ordered AlAs₀.₅P₀.₅ in P4̄m2, no. 115, 3 + 3 superlattice; PET-OMAD-S (machine-learned potential); mean lattice thermal conductivity at 300 K: 33.73 W/(m K); lattice thermal conductivity across the c axis at 300 K: 39.06 W/(m K); lattice thermal conductivity along the c axis at 300 K: 23.06 W/(m K); mean lattice thermal conductivity at 300 K with a single isotope of each element: 33.73 W/(m K)
zinc-blende GaAs in F-43m, at 3 GPa; PET-OMAD-S (machine-learned potential); mean lattice thermal conductivity at 300 K: 35.67 W/(m K); mean lattice thermal conductivity at 300 K with a single isotope of each element: 36.41 W/(m K) [experimental value: GaAs (F-43m): thermal conductivity 0.45 W/(cm K) (n-type)]